Simulation summary

We ran r2SCAN+rVV10 on Rb₂TlInCl₆ in P2₁/c and found that its shortest In–Cl bond length is 2.52 angstrom, its shortest Tl–Cl bond length is 3.06 angstrom and its shortest Rb–Cl bond length is 3.25 angstrom.